Simulation summary

According to LAK on r2SCAN geometries, SiGe (F-43m) with Sb replacing 3.7% of the Ge atoms (8.7×10²⁰ cm⁻³) (ordered alloy, periodic array of neutral dopants, at the undoped r2SCAN lattice, no spin-orbit coupling) (remark: the same calculation in HSE06 missed its lab check) has a calculated change in Eg on adding as many electrons to the undoped host in jellium of -0.004 eV, an optical effective mass m*_opt of the dopant-free host with as many extra electrons and a uniform neutralizing background of 0.385 m0 and a bare plasma energy of the jellium-doped host at the same electron density of 1.76 eV.
According to LAK on r2SCAN geometries, Hf-doped β-Ga₂O₃ (C2/m, 2.5% of Ga sites substituted, 9.5×10²⁰ cm⁻³) (periodic array of neutral dopants, site beside 6 O, at the undoped r2SCAN lattice, no spin-orbit coupling) (remark: the same calculation in HSE06 missed its lab check) has a calculated change in Eg on adding as many electrons to the undoped host in jellium of -0.005 eV, an optical band gap widening (undoped host, same electron concentration, jellium background) of 1.024 eV, an optical effective mass m*_opt of the dopant-free host with as many extra electrons and a uniform neutralizing background of 0.427 m0 and a bare plasma energy of the jellium-doped host at the same electron density of 1.75 eV.
According to r²SCAN, InGaZnO₄ (R3m) doped with silicon to 4.9×10²⁰ atoms/cm³ (4% of the indium sites) (crystal with Ga and Zn in separate layers, periodic array of neutral dopants, at the undoped r2SCAN lattice, no spin-orbit coupling) (remark: the same calculation in HSE06 missed its lab check) has a calculated change in Eg on adding as many electrons to the undoped host in jellium of -0.001 eV, an optical band gap widening (undoped host, same electron concentration, jellium background) of 0.795 eV, an optical effective mass m*_opt of the dopant-free host with as many extra electrons and a uniform neutralizing background of 0.354 m0 and a bare plasma energy of the jellium-doped host at the same electron density of 1.38 eV.
At the LAK on r2SCAN geometries level, the P63mc phase of ZnO incorporating 1.2×10²¹ B atoms per cm³ in place of 2.78% of its Zn atoms (periodic array of neutral dopants, at the undoped r2SCAN lattice, no spin-orbit coupling) (remark: the same calculation in HSE06 missed its lab check) shows a calculated change in Eg on adding as many electrons to the undoped host in jellium of -0.009 eV, an optical band gap widening (undoped host, same electron concentration, jellium background) of 1.313 eV, an optical effective mass m*_opt of the dopant-free host with as many extra electrons and a uniform neutralizing background of 0.469 m0 and a bare plasma energy of the jellium-doped host at the same electron density of 1.86 eV.
According to LAK on r2SCAN geometries, InP (F-43m) with C on 1.56% of the P sites (3.1×10²⁰ cm⁻³) (periodic array of neutral dopants, at the undoped r2SCAN+rVV10 lattice, no spin-orbit coupling) (remark: the same calculation in HSE06 missed its lab check) has a calculated Eg(charged) − Eg(neutral) for the undoped host with as many holes in jellium of 0.005 eV, an optical bandgap increase of the undoped host with as many holes in a homogeneous neutralizing background of 0.213 eV, a hole optical effective mass (undoped host, same hole concentration, jellium background) of 0.539 m0 and an unscreened plasma energy of the undoped host at the same hole concentration with a jellium background of 0.886 eV.
According to LAK on r2SCAN+rVV10 geometries, 2H-MoSe₂:Re (P63/mmc, [Re] = 5.0×10²⁰ cm⁻³, 3.12% of Mo sites) (bulk layered crystal, periodic array of neutral dopants, at the undoped r2SCAN+rVV10 lattice, no spin-orbit coupling) (remark: the same calculation in HSE06 missed its lab check) has a calculated change in Eg on adding as many electrons to the undoped host in jellium of 0.001 eV.
According to LAK on r2SCAN geometries, InGaZnO₄ (R3m) doped with hafnium to 7.7×10²⁰ atoms/cm³ (6.25% of the indium sites) (crystal with Ga and Zn in separate layers, periodic array of neutral dopants, at the undoped r2SCAN lattice, site symmetry 3m, no spin-orbit coupling) (remark: the same calculation in HSE06 missed its lab check; another form is close in energy, and other methods may prefer it) has a calculated change in Eg on adding as many electrons to the undoped host in jellium of 0.010 eV, an optical band gap widening (undoped host, same electron concentration, jellium background) of 0.990 eV, an optical effective mass m*_opt of the dopant-free host with as many extra electrons and a uniform neutralizing background of 0.393 m0 and a bare plasma energy of the jellium-doped host at the same electron density of 1.64 eV.
According to r²SCAN, the P63mc phase of ZnO incorporating 1.2×10²¹ La atoms per cm³ in place of 2.78% of its Zn atoms (periodic array of neutral dopants, at the undoped r2SCAN lattice, no spin-orbit coupling) (remark: the same calculation in HSE06 missed its lab check) has a calculated change in Eg on adding as many electrons to the undoped host in jellium of -0.025 eV, an optical band gap widening (undoped host, same electron concentration, jellium background) of 1.335 eV, an optical effective mass m*_opt of the dopant-free host with as many extra electrons and a uniform neutralizing background of 0.469 m0 and a bare plasma energy of the jellium-doped host at the same electron density of 1.86 eV.
According to TASK on r2SCAN geometries, InAs (F-43m) with Ge replacing 1.56% of the As atoms (2.8×10²⁰ cm⁻³) (periodic array of neutral dopants, at the undoped r2SCAN+rVV10 lattice, no spin-orbit coupling) (remark: the same calculation in HSE06 missed its lab check) has a calculated Eg(charged) − Eg(neutral) for the undoped host with as many holes in jellium of 0.006 eV, an optical bandgap increase of the undoped host with as many holes in a homogeneous neutralizing background of 0.251 eV, a hole optical effective mass (undoped host, same hole concentration, jellium background) of 0.452 m0 and an unscreened plasma energy of the undoped host at the same hole concentration with a jellium background of 0.920 eV.
According to HSE06 on r2SCAN geometries, GaAs:Te (F-43m, [Te] = 1.4×10²¹ cm⁻³, 6.25% of the As sublattice) (periodic array of neutral dopants, at the undoped r2SCAN lattice, no spin-orbit coupling) (remark: this method missed its lab check) has a calculated change in Eg on adding as many electrons to the undoped host in jellium of -0.014 eV.
At the HSE06 on r2SCAN geometries level, InAs (F-43m) with Ge replacing 3.7% of the In atoms (6.6×10²⁰ cm⁻³) (periodic array of neutral dopants, at the undoped r2SCAN+rVV10 lattice, no spin-orbit coupling) (remark: this method missed its lab check) shows a calculated change in Eg on adding as many electrons to the undoped host in jellium of -0.038 eV.
At the LAK on r2SCAN geometries level, indium-doped silicon (Fd-3m) with a substitutional dopant concentration of 2.3×10²⁰ cm⁻³ (0.463 at.%) (periodic array of neutral dopants, at the undoped r2SCAN lattice, no spin-orbit coupling) (remark: the same calculation in HSE06 missed its lab check) shows a calculated Eg(charged) − Eg(neutral) for the undoped host with as many holes in jellium of 0.005 eV, a hole optical effective mass (undoped host, same hole concentration, jellium background) of 0.349 m0 and an unscreened plasma energy of the undoped host at the same hole concentration with a jellium background of 0.952 eV.
At the LAK on r2SCAN geometries level, R3m InGaZnO₄ with 11.1% of the Ga atoms replaced by Hf (1.4×10²¹ cm⁻³) (crystal with Ga and Zn in separate layers, periodic array of neutral dopants, at the undoped r2SCAN lattice, no spin-orbit coupling) (remark: the same calculation in HSE06 missed its lab check) shows a calculated change in Eg on adding as many electrons to the undoped host in jellium of 0.017 eV, an optical band gap widening (undoped host, same electron concentration, jellium background) of 1.343 eV, an optical effective mass m*_opt of the dopant-free host with as many extra electrons and a uniform neutralizing background of 0.465 m0 and a bare plasma energy of the jellium-doped host at the same electron density of 2.01 eV.
At the LAK on r2SCAN geometries level, SnO2 (P42/mnm) with H on 1.04% of the O sites (5.7×10²⁰ cm⁻³) (periodic array of neutral dopants, at the undoped r2SCAN lattice, no spin-orbit coupling) (remark: the same calculation in HSE06 missed its lab check) shows a calculated change in Eg on adding as many electrons to the undoped host in jellium of -0.001 eV, an optical band gap widening (undoped host, same electron concentration, jellium background) of 0.991 eV, an optical effective mass m*_opt of the dopant-free host with as many extra electrons and a uniform neutralizing background of 0.350 m0 and a bare plasma energy of the jellium-doped host at the same electron density of 1.50 eV.
At the HSE06 on r2SCAN geometries level, SiGe (F-43m) with B replacing 3.7% of the Si atoms (8.7×10²⁰ cm⁻³) (ordered alloy, periodic array of neutral dopants, at the undoped r2SCAN lattice, no spin-orbit coupling) (remark: this method missed its lab check) shows a calculated Eg(charged) − Eg(neutral) for the undoped host with as many holes in jellium of -0.012 eV, a hole optical effective mass (undoped host, same hole concentration, jellium background) of 0.326 m0 and an unscreened plasma energy of the undoped host at the same hole concentration with a jellium background of 1.92 eV.
According to TASK on r2SCAN geometries, InGaZnO4 (R3m) with Lu on 6.25% of the Zn sites (7.7×10²⁰ cm⁻³) (crystal with Ga and Zn in separate layers, periodic array of neutral dopants, at the undoped r2SCAN lattice, no spin-orbit coupling) (remark: the same calculation in HSE06 missed its lab check) has a calculated change in Eg on adding as many electrons to the undoped host in jellium of -0.023 eV, an optical band gap widening (undoped host, same electron concentration, jellium background) of 0.906 eV, an optical effective mass m*_opt of the dopant-free host with as many extra electrons and a uniform neutralizing background of 0.399 m0 and a bare plasma energy of the jellium-doped host at the same electron density of 1.63 eV.
According to TASK on r2SCAN geometries, SiGe (F-43m) with Al replacing 0.926% of the Ge atoms (2.2×10²⁰ cm⁻³) (ordered alloy, periodic array of neutral dopants, at the undoped r2SCAN lattice, no spin-orbit coupling) (remark: the same calculation in HSE06 missed its lab check) has a calculated Eg(charged) − Eg(neutral) for the undoped host with as many holes in jellium of 0.005 eV, a hole optical effective mass (undoped host, same hole concentration, jellium background) of 0.264 m0 and an unscreened plasma energy of the undoped host at the same hole concentration with a jellium background of 1.06 eV.
At the LAK on r2SCAN geometries level, the P63mc phase of GaN incorporating 2.7×10²¹ Zn atoms per cm³ in place of 6.25% of its Ga atoms (periodic array of neutral dopants, at the undoped r2SCAN lattice, no spin-orbit coupling) (remark: the same calculation in HSE06 missed its lab check) shows a calculated Eg(charged) − Eg(neutral) for the undoped host with as many holes in jellium of 0.060 eV, an optical bandgap increase of the undoped host with as many holes in a homogeneous neutralizing background of 0.537 eV, a hole optical effective mass (undoped host, same hole concentration, jellium background) of 1.47 m0 and an unscreened plasma energy of the undoped host at the same hole concentration with a jellium background of 1.61 eV.
At the LAK on r2SCAN geometries level, GaAs (F-43m) with S on 3.12% of the As sites (6.9×10²⁰ cm⁻³) (periodic array of neutral dopants, at the undoped r2SCAN lattice, no spin-orbit coupling) (remark: the same calculation in HSE06 missed its lab check) shows a calculated change in Eg on adding as many electrons to the undoped host in jellium of -0.007 eV.
At the r²SCAN level, InP (F-43m) with S replacing 3.7% of the P atoms (7.3×10²⁰ cm⁻³) (periodic array of neutral dopants, at the undoped r2SCAN+rVV10 lattice, no spin-orbit coupling) (remark: the same calculation in HSE06 missed its lab check) shows a calculated change in Eg on adding as many electrons to the undoped host in jellium of -0.011 eV.
At the LAK on r2SCAN geometries level, R3m InGaZnO₄ with 11.1% of the Ga atoms replaced by Ti (1.4×10²¹ cm⁻³) (crystal with Ga and Zn in separate layers, periodic array of neutral dopants, at the undoped r2SCAN lattice, no spin-orbit coupling) (remark: the same calculation in HSE06 missed its lab check) shows a calculated change in Eg on adding as many electrons to the undoped host in jellium of 0.017 eV, an optical band gap widening (undoped host, same electron concentration, jellium background) of 1.343 eV, an optical effective mass m*_opt of the dopant-free host with as many extra electrons and a uniform neutralizing background of 0.465 m0 and a bare plasma energy of the jellium-doped host at the same electron density of 2.01 eV.
According to HSE06 on r2SCAN+rVV10 geometries, 2H-phase WS₂ (P63/mmc) with 6.25% substitution of P for S (dopant density 2.3×10²¹ cm⁻³) (bulk layered crystal, periodic array of neutral dopants, at the undoped r2SCAN+rVV10 lattice, no spin-orbit coupling) (remark: this method missed its lab check) has a calculated Eg(charged) − Eg(neutral) for the undoped host with as many holes in jellium of -0.065 eV, a hole optical effective mass (undoped host, same hole concentration, jellium background) of 0.759 m0 and an unscreened plasma energy of the undoped host at the same hole concentration with a jellium background of 2.04 eV.
According to r²SCAN, In2O3 (Ia-3) with Ti on 3.12% of the In sites (9.5×10²⁰ cm⁻³) (periodic array of neutral dopants, site beside 6 O, at the undoped r2SCAN lattice, site symmetry 2, no spin-orbit coupling) (remark: the same calculation in HSE06 missed its lab check; another form is close in energy, and other methods may prefer it) has a calculated change in Eg on adding as many electrons to the undoped host in jellium of -0.020 eV, an optical band gap widening (undoped host, same electron concentration, jellium background) of 1.206 eV, an optical effective mass m*_opt of the dopant-free host with as many extra electrons and a uniform neutralizing background of 0.388 m0 and a bare plasma energy of the jellium-doped host at the same electron density of 1.84 eV.
According to LAK on r2SCAN geometries, SiGe:B (F-43m, [B] = 1.5×10²¹ cm⁻³, 6.25% of the Si sublattice) (ordered alloy, periodic array of neutral dopants, at the undoped r2SCAN lattice, no spin-orbit coupling) (remark: the same calculation in HSE06 missed its lab check) has a calculated Eg(charged) − Eg(neutral) for the undoped host with as many holes in jellium of 0.030 eV, a hole optical effective mass (undoped host, same hole concentration, jellium background) of 0.365 m0 and an unscreened plasma energy of the undoped host at the same hole concentration with a jellium background of 2.35 eV.